We ran r2SCAN on Ir<sub>Cd</sub> in zinc-blende cadmium sulfide (remark: the spin is unsure) and found that its no. of unpaired electrons for defect charge +3 is 0.0, its no. of unpaired electrons for defect charge +2 is 1, its no. of unpaired electrons for defect charge 0 is 3, its Ir local moment for q = +2 (PAW sphere) is 0.49 Bohr magnetons and its Ir local moment for q = 0 (PAW sphere) is 1.80 Bohr magnetons.

We ran r2SCAN on vanadium at the Ta position in ferroelectric lithium tantalate [R3c] and found that its no. of unpaired electrons for defect charge -3 is 3, its V local moment for q = +3 (PAW sphere) is -0.03 Bohr magnetons, its V local moment for q = -1 (PAW sphere) is 0.95 Bohr magnetons, its V local moment for q = -2 (PAW sphere) is 1.77 Bohr magnetons and its V local moment for q = -3 (PAW sphere) is 2.31 Bohr magnetons.

When Rh<sub>Zr</sub> in zircon (ZrSiO<sub>4</sub>) is calculated with r2SCAN (remark: the spin is unsure), the no. of unpaired electrons for defect charge +2 is 3, the no. of unpaired electrons for defect charge +1 is 2, the no. of unpaired electrons for defect charge 0 is 1, the no. of unpaired electrons for defect charge -1 is 0.0, the no. of unpaired electrons for defect charge -3 is 0.0 and the no. of unpaired electrons for defect charge -4 is 1.

When C<sub>i</sub> in Ga<sub>7</sub>AlAs<sub>8</sub> [F-43m] (ordered alloy) is calculated with r2SCAN (remark: the spin is unsure; a lower state may be missing), the no. of unpaired electrons for defect charge +1 is 1, the no. of unpaired electrons for defect charge 0 is 2, the no. of unpaired electrons for defect charge -1 is 1, the C local moment for q = +1 (PAW sphere) is 0.37 Bohr magnetons, the C local moment for q = 0 (PAW sphere) is 0.43 Bohr magnetons and the C local moment for q = -1 (PAW sphere) is 0.37 Bohr magnetons.

We ran r²SCAN+rVV10 on interstitial Mn in Al2SbAs [P-4m2] (an ordered alloy) (remark: a lower state may be missing) and found that its no. of unpaired electrons for defect charge +2 is 5, its no. of unpaired electrons for defect charge +1 is 4, its Mn local moment for q = +2 (PAW sphere) is 4.22 Bohr magnetons and its Mn local moment for q = +1 (PAW sphere) is 3.67 Bohr magnetons.

We ran r2SCAN on Li<sub>Zr</sub> in tetragonal zirconia (remark: the spin is unsure) and found that its no. of unpaired electrons for defect charge +3 is 2, its no. of unpaired electrons for defect charge +1 is 0.0 and its no. of unpaired electrons for defect charge 0 is 1.

When interstitial Pt in MgZnO2 [Pmc21] (an ordered alloy) is calculated with r2SCAN (remark: the spin is unsure; a lower state may be missing), the no. of unpaired electrons for defect charge +4 is 0.0, the no. of unpaired electrons for defect charge +3 is 1, the no. of unpaired electrons for defect charge +2 is 0.0, the no. of unpaired electrons for defect charge +1 is 1 and the no. of unpaired electrons for defect charge 0 is 0.0.

When Ca<sub>Hf</sub> in HZO [P2<sub>1</sub>] (ordered alloy) is calculated with r2SCAN, the no. of unpaired electrons for defect charge 0 is 0.0, the no. of unpaired electrons for defect charge -1 is 1 and the no. of unpaired electrons for defect charge -2 is 0.0.

When interstitial Ti in rhombohedral Bi2Te3 [R-3m] is calculated with r²SCAN+rVV10 (remark: the spin is unsure; a lower state may be missing), the no. of unpaired electrons for defect charge +4 is 0.0, the no. of unpaired electrons for defect charge +3 is 1, the no. of unpaired electrons for defect charge +2 is 2, the Ti local moment for q = +3 (PAW sphere) is 0.89 Bohr magnetons and the Ti local moment for q = +2 (PAW sphere) is 1.42 Bohr magnetons.

When Cd<sub>Mg</sub> in normal spinel magnesium aluminate is calculated with r2SCAN, the no. of unpaired electrons for defect charge +1 is 1 and the no. of unpaired electrons for defect charge 0 is 0.0.

When Mn<sub>i</sub> in Al<sub>8</sub>SbAs<sub>7</sub> [F-43m] (ordered alloy) is calculated with r2SCAN (remark: a lower state may be missing), the no. of unpaired electrons for defect charge +2 is 5, the no. of unpaired electrons for defect charge +1 is 4, the no. of unpaired electrons for defect charge 0 is 3, the Mn local moment for q = +2 (PAW sphere) is 4.07 Bohr magnetons, the Mn local moment for q = +1 (PAW sphere) is 3.76 Bohr magnetons and the Mn local moment for q = 0 (PAW sphere) is 3.40 Bohr magnetons.